monoclinic HfO2(-111) hydroxylated to 2.3 bridged and 2.3 terminal OH groups/nm², Hf atom (in C9H24HfN3O3; bonded to 3 N, and to 2 O of the surface) of the adsorbed product of the step O-Hf(NEtMe)3* + O3 → O-Hf(NEtMe)2(NMeCHMe-OOOH)* (earlier: Hf(NEtMe)4 binds at O-H and loses NEtMe as HNEtMe), at a coverage of 0.76/nm² by r²SCAN ΔSCF on r²SCAN+rVV10 geometries (remark: its lab check passed, but had no case like this; its calibration, in a metal, may not carry over; the product may have lower forms; less sure for a transition metal in a compound) -> Hf 4f7/2 BE (vs. E_vac of the adsorbate-free surface, one-point calibration to experiment) 20.83 eV
gas-phase reaction SiMe3(NC4H8) + NH3 → SiMe2(NH2)(NC4H8) + CH4, NC4H8: pyrrolidino by CCSD(T)//PBE0-D3(BJ) (remark: not checked against measurements; the barrier from the reactants' complex may be much higher) -> enthalpy of activation at 298 K (one step, relative to separated reactants) 211.2 kJ mol⁻¹
gaseous BiH2(NHMe) by PBE0-D3(BJ) -> d_min(Bi-H), central atom to ligand 1.789 angstrom, r_max(Bi–H), central atom to ligand 1.807 angstrom, d_Bi-N (central atom-ligand bond) 2.137 angstrom, IAO charge on the central Bi 0.58 e, Bader charge of the central Bi atom 1.06 e
gaseous C2Cl4, name: tetrachloroethylene by PBE0-D3(BJ)//ωB97X-D3(BJ) (remark: not checked against measurements) -> vertical photodetachment energy of the anion 2.96 eV
a-In–Ga–Zn–O with cation ratio In:Ga:Zn = 1:2:1, Zn atom (neighbours O at 1.94, 1.96, 1.97 and 2.31 Å; H at 1.69 Å; nearest metal Zn at 3.10 Å; 1.69 Å from the defect) at interstitial H (charge 0; as H on metal; nearest metals Zn at 1.7 Å, Zn at 2.6 Å, Ga at 2.9 Å, Ga at 3.2 Å and Zn at 3.3 Å) by LAK on r²SCAN geometries (remark: a learned potential made the glass; the structure isn't a minimum in HSE06; the isotropic part lacks core polarization; this form is never the stable one in HSE06) -> ⁶⁷Zn Fermi contact coupling constant -18.3 MHz, principal ⁶⁷Zn hyperfine coupling constant of smallest magnitude 5.3 MHz, principal ⁶⁷Zn hyperfine coupling constant of intermediate magnitude -23.7 MHz, ⁶⁷Zn hyperfine principal value (largest in magnitude) -36.5 MHz
[Cu(OH)(H2O)5]+ in water, octahedral, spin multiplicity 2 by B3LYP-D4/C-PCM with no outer waters -> internuclear distance between the most positively charged H and the O bonded to it 0.972 angstrom, zero-point vibrational energy 347.7 kJ mol⁻¹, ligancy of Cu 6
CuAu-ordered Ga0.5Al0.5As, C on the Al site, atomically ordered alloy by hybrid DFT (HSE06) (remark: a charge may not be stable; this method missed its lab check on levels) -> 300 K emission peak width (FWHM) for capture of a VBM hole by the 0 charge state 0.24 eV
heavily magnesium-doped InP (F-43m, 1.2×10²¹ dopant atoms/cm³ on 6.25% of the indium sites), non-SOC calculation, ordered array of charge-neutral dopants, undoped r2SCAN+rVV10 cell parameters by DFT (r2SCAN) (remark: not checked against measurements) -> number of free holes per dopant atom 1